Calculated properties

| Compound | Space group | Case | Theory | Volume [Å³ per atom] |
|---|---|---|---|---|
| Co4FePtNi12 | P-1 | +2% uniaxial strain along [100] | DFT (PBEsol) | 10.8 |
| CoAlGe | I-4m2 | - | MACE-MPA-0 (machine-learned potential) | 14.8 |
| La2Cr2C3 | C2/m | - | DFT (PBEsol) | 14.3 |
| ScNi4Co | F-43m | - | OFR2 | 12.1 |